DFT results

Compound; Space group; Method; Result
CuLa2CsSe3S; Cmcm; r²SCAN+rVV10; "band center ε_3d − E_VBM of occupied Cu states -1.51 eV; number of electrons in occupied 4p states per Se atom 4.8; band center ε_4p − E_VBM of occupied Se states -2.21 eV; number of electrons in occupied 3p states per S atom 4.9; band center ε_3p − E_VBM of occupied S states -2.65 eV"
cesium tin chloride Cs6SnCl8; R-3; r²SCAN+rVV10; band center ε_3p − E_VBM of occupied Cl states -1.84 eV
thallium nickel platinum sulfide Tl2Ni3PtS6; P-3m1; DFT-r2SCAN; "band center ε_5d − E_VBM of occupied Pt states -3.90 eV; number of electrons in occupied 3p states per S atom 4.5; band center ε_3p − E_VBM of occupied S states -3.52 eV"
Ba2Ge2Se5; Pnma; r²SCAN+rVV10; band center ε_4p − E_VBM of occupied Se states -2.08 eV
AcRbSeS; R3m; r²SCAN+rVV10; "band center ε_4p − E_VBM of occupied Se states -0.71 eV; number of electrons in occupied 3p states per S atom 4.8; band center ε_3p − E_VBM of occupied S states -0.98 eV"
rubidium calcium bismuth chloride RbCaBiCl6; P-31c; r²SCAN+rVV10; band center ε_3p − E_VBM of occupied Cl states -1.42 eV
barium manganese titanium sulfide Ba2MnTiS6; R-3m; DFT-r2SCAN; band center ε_3p − E_VBM of occupied S states -2.70 eV
barium lanthanum silver telluride BaLaAgTe3; P21/m; r²SCAN+rVV10; "band center ε_4f − E_VBM of occupied La states -1.19 eV; number of electrons in occupied 5s states per Te atom 1.8; band center ε_5s − E_VBM of occupied Te states -10.35 eV; number of electrons in occupied 5p states per Te atom 4.9; band center ε_5p − E_VBM of occupied Te states -1.87 eV"
ThHSI; R3m; r²SCAN+rVV10; "band center ε_3p − E_VBM of occupied S states -1.11 eV; number of electrons in occupied 5p states per I atom 5.1; band center ε_5p − E_VBM of occupied I states -1.58 eV"
barium protactinium arsenide Ba2PaAs3; C2/m; r²SCAN+rVV10; "band center ε_4s − E_VBM of occupied As states -9.09 eV; number of electrons in occupied 4p states per As atom 4.2; band center ε_4p − E_VBM of occupied As states -1.15 eV"
MgCdSn2As4; I-4; r²SCAN+rVV10; "band center ε_4s − E_VBM of occupied As states -10.54 eV; number of electrons in occupied 4p states per As atom 4.1; band center ε_4p − E_VBM of occupied As states -2.30 eV"
cadmium manganese aluminum selenide CdMnAl4Se8; P-4; r²SCAN+rVV10; band center ε_4p − E_VBM of occupied Se states -2.21 eV
potassium thallium osmium bromide KTl2OsBr8; P2/m; r²SCAN+rVV10; "band center ε_5d − E_VBM of occupied Os states -3.73 eV; number of electrons in occupied 4p states per Br atom 5.3; band center ε_4p − E_VBM of occupied Br states -2.62 eV"
lanthanum iron sulfide La2Fe2S5; Cmc21; DFT-r2SCAN; band center ε_3p − E_VBM of occupied S states -3.24 eV
calcium tin telluride Ca3SnTe4; Cmmm; r²SCAN+rVV10; band center ε_5p − E_VBM of occupied Te states -1.92 eV
Pb2Cs3I3Br4; Immm; r²SCAN+rVV10; "band center ε_5p − E_VBM of occupied I states -1.79 eV; number of electrons in occupied 4p states per Br atom 5.6; band center ε_4p − E_VBM of occupied Br states -2.07 eV"
calcium tin telluride CaSn3Te4; Cmmm; r²SCAN+rVV10; band center ε_5p − E_VBM of occupied Te states -3.03 eV
MnNa2Ge2Se6; I4/mcm; r²SCAN+rVV10; band center ε_4p − E_VBM of occupied Se states -2.28 eV
GeTeCl2; Pnna; r²SCAN+rVV10; "band center ε_5p − E_VBM of occupied Te states -1.88 eV; number of electrons in occupied 3p states per Cl atom 5.3; band center ε_3p − E_VBM of occupied Cl states -3.16 eV"
francium lanthanum manganese selenide FrLaMnSe3; Cmcm; r²SCAN+rVV10; band center ε_4p − E_VBM of occupied Se states -1.72 eV
barium lutetium silver selenide BaLuAgSe3; Cmcm; r²SCAN+rVV10; "band center ε_4f − E_VBM of occupied Lu states -4.89 eV; number of electrons in occupied 4p states per Se atom 5.0; band center ε_4p − E_VBM of occupied Se states -2.42 eV"
In4HgI2Cl2; C2/m; r²SCAN+rVV10; "band center ε_5p − E_VBM of occupied I states -3.35 eV; number of electrons in occupied 3p states per Cl atom 5.4; band center ε_3p − E_VBM of occupied Cl states -4.57 eV"
Y2H2TeSe; P-3m1; DFT-r2SCAN; "band center ε_5p − E_VBM of occupied Te states -1.96 eV; number of electrons in occupied 4p states per Se atom 4.7; band center ε_4p − E_VBM of occupied Se states -2.68 eV"
GeH2I2; C2/m; r²SCAN+rVV10; band center ε_5p − E_VBM of occupied I states -1.95 eV